Simulation summary

Q: What does HSE06 give for the (110) tetragonal CuNb₅ surface (space group #123) (thickness t = 4.7 Å)?
A: The calculated band gap is 0.00 eV.

Q: What does TASK give for a slab cut parallel to the (001) plane of S₂Zr (thickness ≈ 13 Å, Te substituted for the outermost S)?
A: The calculated band gap is 0.00 eV.

Task: estimate the TM result for the (010) surface of TlCNS (space group Pbcm) (13.3 Å film).
Answer: calculated band gap 2.15 eV

Q: What does optB88-vdW give for the (110) monoclinic MoV₅ surface (space group #12) (thickness t = 11.0 Å)?
A: The calculated band gap is 0.00 eV.

Q: What does PBEsol give for a sheet of VSn2Se6 (space group P-31m) (1 layer)?
A: The calculated band gap is 0.00 eV.

Task: estimate the HSE06 result for the (001) orthorhombic CaInNSr surface (space group #63) (thickness t = 9.9 Å).
Answer: calculated band gap 0.00 eV

Q: What does PBEsol give for orthorhombic As₂Ga₃InSb₂ (space group #42)?
A: The calculated band gap is 0.00 eV.

Task: estimate the PBEsol+DMFT result for cubic FeRuSnZr (space group #216).
Answer: calculated band gap 0.00 eV